Ba2ThS6 (P42/nmc) by r2SCAN+rVV10 => m*_DOS (electrons) 2.8 mₑ, conduction-band effective DOS at room temperature 1.2e+20 per cm³, E_CB2 − E_CB1 0.00 eV, hole effective mass mh* 0.98 mₑ, density-of-states mass md* for holes 3.5 mₑ, NV (300 K) 1.7e+20 per cm³